DFT results

At the GGA-PBEsol level, Na5LiS6 (Amm2) (+2.4% biaxial strain in the (010) plane, other dimensions held) shows a me* of 0.36 m_0.
According to GGA-PBE, trigonal InGaAlP3 (No. 156) has a me* of 0.12 m_0.
According to GGA-PBEsol, monoclinic Ge2COS (No. 9) (under biaxial strain of +1.5% in the (001) plane) has a me* of 0.37 m_0.
According to GGA-PBE, trigonal GaBiO4 (No. 152) (under biaxial strain of +3% in the (0001) plane) has a me* of 0.43 m_0.
At the GGA-PBE level, gamma-TeO2 (No. 19) ((100) biaxial strain, ε∥ = +2%, ε⊥ = 0) shows a me* of 0.74 m_0.
At the rev-vdW-DF2 level, monoclinic ordered Sn0.75Ge0.25O (No. 4) ((010) biaxial strain, ε∥ = -3%, ε⊥ = 0) shows a me* of 0.33 m_0.
According to GGA-PBE, rhombohedral CaCdF4 (No. 166) ((10-10) biaxial strain, ε∥ = +2.25%, ε⊥ = 0) has a me* of 0.57 m_0.
At the GGA-PBEsol level, γ-CuBr (F-43m) shows a me* of 0.12 m_0. Experiment gives it an electron mass of 0.28 m_e (from emission band temperature shift, exciton-electron collision emission).
According to GGA-PBEsol, orthorhombic ordered PbHf0.5Ti0.5O3 (No. 38) (remark: doubtful) has a me* of 0.30 m_0.
At the GGA-PBEsol level, tetragonal Y2ScAlO6 (No. 123) shows a me* of 0.48 m_0.
At the r²SCAN level, Zn2Cd4SeTe5 (Pmm2) (+1.6% biaxial strain in the (010) plane) shows a me* of 0.09 m_0.
According to WC, orthorhombic ordered AlP0.75As0.25 (No. 38) (with the lattice vectors of Al4P3Sb) has a me* of 0.32 m_0.